Computed values

Nb6InSn (Pm-3), -2% uniaxial strain along [001] / r2SCAN (remark: doubtful) / E(ε) − E(0): 2.656 meV atom⁻¹
cubic TiNbMoCu (F-43m), -0.5% (001) biaxial strain / PBEsol / average volume per atom: 15.1 Å³ per atom
orthorhombic WPd2 (Immm), +3% (001) biaxial strain / r2SCAN / lowest zone-centre optic mode frequency (negative when imaginary): 96.23 1/cm
hexagonal Sc3RhIn3Si2 (P-62m) / PET-OMAD-S (machine-learned potential) / elastic tensor component C44: 64.27 GPa / Poisson's ratio (Hill): 0.285 / aggregate compressional wave velocity V_P: 5.156 km/s / polycrystalline transverse sound velocity: 2.828 km/s / elastic Debye temperature θ_D: 352.1 K
tetragonal FeCo2NiN (P4/mmm) / rVV10 / average DOS within approximately ±0.2 eV of the Fermi level: 0.991 states/eV per atom / spin polarisation of the electronic states near the Fermi level: -60.00 % / maximum local spin moment: 2.516 μ_B
rhombohedral Al7AsSb6 (R3m) / PET-MAD-S 1.6 (machine-learned potential) / lowest zone-centre optic mode frequency (negative when imaginary): 29.83 1/cm / mean phonon thermal conductivity κ_ph at a temperature of 300 K: 29.31 W/m·K / 300 K lattice thermal conductivity (LTC) transverse to the c axis: 30.68 W/m·K / c-axis phonon thermal conductivity κ_ph at T = 300 K: 26.56 W/m·K / average lattice thermal conductivity of the isotopically pure crystal at 300 K: 29.86 W/m·K
orthorhombic RhAsTe (Pmn21) / r2SCAN / elastic Debye temperature θ_D: 357.1 K
tetragonal TlO (I4/mmm), in the unit cell of InO / HSE06 / calculated minimum direct band gap: 0.207 eV
trigonal In3Ga2AlSb6 (P3m1) / LDA / formation energy from the elements: -0.10 eV atom⁻¹
2H-YCuO2 (P63/mmc) / HSE06 / calculated energy band gap: 3.99 eV [observed: YCuO2 (phase not stated): optical gap 3.5 eV]
Ba4Ge3O10 (I4/mmm), -1.5% uniaxial strain along [110] / rigid-ion Morse (force field) / lowest zone-centre optic mode frequency (negative when imaginary): 61.49 1/cm
SrP2O6 (P-31m) / LDA (remark: doubtful: it includes the strain energy of another functional's geometry) / formation energy from the elements: -2.79 eV atom⁻¹ [observed: SrP2O6 (phase not stated): formation enthalpy -587.5 kcal/mol (derived from vapour pressure data, Knudsen effusion)]
CsCdAs (P4/nmm) / PET-MAD-S 1.6 (machine-learned potential) / elastic tensor component C44: 11.33 GPa / Poisson's ratio (Hill): 0.227 / aggregate compressional wave velocity V_P: 2.603 km/s / polycrystalline transverse sound velocity: 1.547 km/s / elastic Debye temperature θ_D: 160.8 K
GaAl2N3 (P-3m1), -1% uniaxial strain along [11-20] / LDA / average volume per atom: 8.4 Å³ per atom
tetragonal Pt2PdCu3 (P4/mmm) / PBEsol / average volume per atom: 13.2 Å³ per atom
HfPtSi (F-43m), at 7.5 GPa / AM05 / calculated minimum direct band gap: 2.186 eV
tetragonal Sc7GaN8 (P4/mmm) / PET-OMAD-S (machine-learned potential) / elastic tensor component C44: 162.3 GPa / Poisson's ratio (Hill): 0.179 / aggregate compressional wave velocity V_P: 9.231 km/s / polycrystalline transverse sound velocity: 5.772 km/s / elastic Debye temperature θ_D: 852.2 K
rhombohedral BaPt2In (R-3m) / r2SCAN / basal-plane ρ_e-ph at 300 K: 12.63 uOhm cm / c-axis ρ_e-ph at 300 K: 109.4 uOhm cm / λ: 0.347 / electronic mean free path at T = 300 K: 9.701 nm
orthorhombic Mn2FeCoNi8 (Fmmm) / r2SCAN (remark: not the ground state) / Fe–neighbour distance averaged over the 12 closest atoms: 2.492 Å
TiAuIn (F-43m) / WC / direction-averaged hole mass m_h (harmonic mean): 0.973 m0 / VRH shear modulus G: 41.53 GPa / aggregate Young's modulus Y (VRH): 111.5 GPa / elastic tensor component C11: 159.7 GPa / elastic tensor component C12: 96.33 GPa
K2Ca2BiAs (P4mm), +0.75% biaxial strain in the (001) plane / PBEsol / lowest zone-centre optic mode frequency (negative when imaginary): 41.92 1/cm
GaBNP (P3m1), at 6 GPa / vdW-DF-cx / average volume per atom: 11.4 Å³ per atom
tetragonal Ge13C (I-4m2), -2% (001) biaxial strain / HISS (remark: doubtful) / calculated minimum direct band gap: 0.306 eV
tetragonal Ta3WMo2 (P4/mmm) / r²SCAN+rVV10 (remark: doubtful: it includes the strain energy of another functional's geometry) / formation energy from the elements: -0.16 eV atom⁻¹